Computed values

formula & space group & theory & energy of formation [eV/atom] \\
\hline
Mn5PtAs2 & P4/nmm & r2SCAN+rVV10 & -0.5 \\